{"formula": "a-InGaZnO4 at a low density of 5.24 g/cm³", "case": "In atom (bonded to 5 O at 2.06 to 2.27 Å), defect-free, quenched sample 8", "xc": "DFT (r2SCAN)", "remark": "such values missed their lab check, which had only other elements; a learned potential made the glass", "quadrupole coupling C_Q of ¹¹⁵In [MHz]": -189, "field-gradient asymmetry η": 0.66}
{"formula": "amorphous In2O3", "case": "In atom (bonded to 4 O at 2.03 to 2.08 Å), defect-free, quenched sample 2", "xc": "r2SCAN with semicore states", "remark": "such values missed their lab check, which had only other elements; a learned potential made the glass", "quadrupole coupling C_Q of ¹¹⁵In [MHz]": 333}
{"formula": "a-InGaZnO (In:Ga:Zn = 2:1:1)", "case": "In atom (bonded to 6 O; to 5 O without the defect; 3.48 Å from the defect) at interstitial H (charge -1; as H on metal; nearest metals In at 1.8 Å, In at 2.3 Å, Zn at 2.4 Å, Zn at 3.0 Å and Zn at 3.1 Å)", "xc": "HSE06 on r2SCAN geometries", "remark": "such values missed their lab check, which had only other elements; a learned potential made the glass; usually not the lowest form at this charge; the sign means little, as η is near 1", "quadrupole coupling C_Q of ¹¹⁵In [MHz]": 130}
{"formula": "a-InGaZnO (In:Ga:Zn = 10:1:1)", "case": "In atom (bonded to 6 O; 3.24 Å from the defect) at interstitial H (charge -1; as H on metal; nearest metals In at 1.9 Å, In at 2.0 Å, Ga at 2.8 Å, Ga at 3.0 Å and In at 3.1 Å)", "xc": "HSE06 on r2SCAN geometries", "remark": "such values missed their lab check, which had only other elements; a learned potential made the glass; usually not the lowest form at this charge; the sign means little, as η is near 1", "quadrupole coupling C_Q of ¹¹⁵In [MHz]": 205}